DFT results

Ge3Sb4O12 in #220
functional: r²SCAN
energy of formation: -1.6 eV per atom

Sm(IO3)3 in P21/c, interstitial O
functional: DD-RSH-CAM
remark: 4f levels left out
transition level above valence band (+2/0): 2.74 eV
transition level below conduction band (+2/0): 3.72 eV
transition level above valence band (0/-1): 3.52 eV
transition level below conduction band (0/-1): 2.94 eV
transition level above valence band (-1/-2): 4.12 eV
transition level below conduction band (-1/-2): 2.34 eV

GeSiS4 in I-4, S on Si's site
functional: r2SCAN with HSE06 band edges
zero phonon line (electron capture at charge +1): 2.34 eV
relaxation energy (electron capture at charge +1): 0.55 eV
mean phonon energy (electron capture at charge +1): 35 meV
lower bound on the Huang Rhys factor (electron capture at charge +1): 15.5
classical barrier to nonradiative capture (electron capture at charge +1): 1.46 eV
emission peak if radiative (electron capture at charge +1): 1.79 eV

monoclinic hafnium oxide, interstitial H atom (H_i)
functional: PBE0
transition level above valence band (+1/-1): 4.44 eV

CsH3P2O6(010) slab in #2, top layer H (out of CsH), then half a plane of H2O2 and O, from the bulk band edges
functional: HSE06
electron affinity: 1.1 eV

tetragonal calcium titanate(001) slab, top layer CaO, then TiO2, from the bulk band edges
functional: HSE06
ionization potential: 5.0 eV

Ca4Ir8As7(10-1) slab in #11, top layer half a plane of As, then Ir, Ir, Ca, Ir, As, 2 As and CaIr
functional: r²SCAN
outer atoms move out from slab middle (As): 0.07 Å

calcium chromite (CaCr2O4) in #62, (100)-oriented surface, top layer Ca, then O
functional: r2SCAN+U
filled surface states above valence top: 0.71 eV
empty surface states below conduction bottom: 1.04 eV
tensile surface stress averaged over directions: -1.0 N/m

TaMn2B4 in #71, manganese–tantalum anti-site defect pair, charge: 0
functional: r²SCAN
energy to exchange two nearby atoms: 1.84 eV

BN, Zn migration by the interstitial mechanism, zinc-blende, charge +2
functional: RPA+ on r2SCAN's orbitals
remark: this method missed its lab check
migration barrier (in all three dimensions): 1.53 eV

BaSnS3(112) slab in #62, top layer half a plane of S, then half a plane of S and 2 S
functional: r2SCAN+rVV10
filled surface states above valence top: 0.28 eV
tensile surface stress averaged over directions: 0.8 N/m

potassium uranate (K2UO4) in #139, native K interstitial (K_i)
functional: DD-RSH-CAM
transition level above valence band (+1/0): 3.86 eV
transition level below conduction band (+1/0): 2.36 eV

Ti3V2O9(11-4) slab in #15, top layer 2 O (out of Ti2O9), then Ti2O7 (out of Ti2O9) and Ti2V4
functional: r2SCAN+U
surface energy: 1.1 J/m²

silica (SiO2) in #154, diffusion of interstitial Cr, α-quartz, charge state 0, unpaired electrons: 4
functional: r²SCAN
migration barrier (along [0 0 1]): 0.98 eV
upper bound on the migration barrier (in all three dimensions): 1.04 eV

cadmium germanium nitride (CdGeN2) in #122, Al substitutional on Ge (AlGe), in equilibrium with the phases into which the crystal would decompose
functional: r2SCAN with HSE06 band edges
remark: further charges may be stable
formation energy with Fermi level at valence band top (charge 0): 2.41 eV
formation energy with Fermi level at valence band top (charge -1): 2.81 eV

BaNi2(AsO4)2(01-12) slab in #148, top layer O, then Ni
functional: r2SCAN+U
moment within spheres of topmost atoms (Ni): 1.64 μB